According to r2SCAN+U+rVV10, hexagonal Cs₃Fe₂Cl₉ (P6₃/mmc) has a mean Bader basin volume (Cs) of 35.6 Å³, a mean Bader basin volume (Fe) of 9.2 Å³ and a mean Bader basin volume (Cl) of 30.0 Å³.
At the DFT (r2SCAN) level, orthorhombic Y₄SbS₂ (Cmcm) shows a mean Bader basin volume (Y) of 18.7 Å³, a mean Bader basin volume (Sb) of 43.2 Å³ and a mean Bader basin volume (S) of 27.7 Å³.
According to DFT (r2SCAN), tetragonal VNi₁₄As (P4/mmm) has a mean Bader basin volume (V) of 9.1 Å³, a mean Bader basin volume (Ni) of 10.7 Å³ and a mean Bader basin volume (As) of 13.6 Å³.
At the DFT (r2SCAN) level, La2IrAl3 (R-3m) shows a mean Bader basin volume (La) of 21.7 Å³, a mean Bader basin volume (Ir) of 30.6 Å³ and a mean Bader basin volume (Al) of 16.7 Å³.
At the DFT (r2SCAN) level, tetragonal Sc₂MgCBi (P4/mmm) shows a mean Bader basin volume (Sc) of 11.8 Å³, a mean Bader basin volume (Mg) of 6.1 Å³, a mean Bader basin volume (C) of 20.9 Å³ and a mean Bader basin volume (Bi) of 42.3 Å³.
According to r2SCAN+U, monoclinic MnWMoO₆ (Pc) has a mean Bader basin volume (Mn) of 9.5 Å³, a mean Bader basin volume (W) of 8.6 Å³, a mean Bader basin volume (Mo) of 10.6 Å³ and a mean Bader basin volume (O) of 12.6 Å³.
At the DFT (r2SCAN) level, CaAg3Ga2 (P6/mmm) shows a mean Bader basin volume (Ca) of 15.3 Å³, a mean Bader basin volume (Ag) of 22.3 Å³ and a mean Bader basin volume (Ga) of 18.4 Å³.
At the DFT (r2SCAN) level, trigonal Ca₆N₃HCl₂ (P3̄m1) shows a mean Bader basin volume (Ca) of 13.3 Å³, a mean Bader basin volume (N) of 20.8 Å³, a mean Bader basin volume (H) of 16.3 Å³ and a mean Bader basin volume (Cl) of 28.3 Å³.